compound; system; method; remark; result
C at an interstitial site near the interface between (11-20)-oriented 4H-SiC and its SiO₂ overlayer; 0.7 Å into the 4H-SiC from interface 2, bonded to 1 C + 3 Si at charge +2, bonded to 1 C + 3 Si at charge -2; TASK; "one site in one model; includes a wider rearrangement of the stack; the defect moves or rebonds away from this site; not converged with the cell's size; the same calculation in HSE06 missed its lab check"; effective correlation energy U (charge -1) -0.78 eV
O vacancy near the interface of orthorhombic HfO₂(100) on amorphous Al₂O₃; 0.1 Å into the amorphous Al2O3 from interface 2, at a site bonded to 2 Al + 2 Hf; TASK; "one site in one model; a lower structure may be missing; the same calculation in HSE06 missed its lab check"; effective correlation energy U (charge +1) -0.17 eV
V_Ga near the interface of SiO₂ on the polar faces of GaN; 3.9 Å into the GaN from interface 2, the N face, (000-1), of GaN against SiO2, at a site bonded to 4 N; HSE06; "one site in one model; the defect moves or rebonds away from this site; not converged with the cell's size; this method missed its lab check"; effective correlation energy U (charge +1) -0.64 eV
O vacancy near the SiO₂/polar-Al₀.₂₅Ga₀.₇₅N interfaces; 4.4 Å into the amorphous SiO2 from interface 1, the metal face, (0001), of Al0.25Ga0.75N against SiO2, at a site bonded to 2 Si; TASK; "one site in one model; includes a wider rearrangement of the stack; not converged with the cell's size; the same calculation in HSE06 missed its lab check"; effective correlation energy U (charge +1) 0.81 eV
interstitial O near the interface of amorphous SiO2 on amorphous InGaZnO4 (model 2); 6.3 Å into the amorphous InGaZnO4 from interface 2, bonded to 1 Ga + 1 In + 1 Zn at charge +2, bonded to 1 Ga + 1 In + 1 Zn at charge -2; HISS; "one site in one model; the defect moves or rebonds away from this site; the same calculation in HSE06 missed its lab check"; effective correlation energy U (charge +1) 0.33 eV
Fe on Ga's site near the interface of amorphous Al2O3 on amorphous InGa3Zn2O8; 0.4 Å into the amorphous InGa3Zn2O8 from interface 1, at a site bonded to 4 O; HSE06; "one site in one model; includes a wider rearrangement of the stack; not converged with the cell's size; an unsure charge correction"; "effective correlation energy U (charge +2) 0.28 eV; effective correlation energy U (charge +1) 0.84 eV; effective correlation energy U (charge 0) 1.35 eV"
oxygen interstitial close to the amorphous ZrO₂/amorphous Al₂O₃ interface; 3.2 Å into the amorphous ZrO2 from interface 2, bonded to 2 O at charge +2, bonded to 3 Zr at charge -2; HSE06; "one site in one model; the defect moves or rebonds away from this site; its depth differs with its charge; this method missed its lab check"; "effective correlation energy U (charge 0) 0.78 eV; effective correlation energy U (charge -1) -0.44 eV"
interstitial O near the interface of amorphous Al2O3 on monolayer MoS2; 0.4 Å into the monolayer MoS2 from interface 1, bonded to 1 S at charge 0, bonded to 2 Al + 1 H at charge -2; r²SCAN+rVV10; "one site in one model; includes a wider rearrangement of the stack; the defect moves or rebonds away from this site; not converged with the cell's size; its depth differs with its charge; the same calculation in HSE06 missed its lab check"; effective correlation energy U (charge -1) -1.40 eV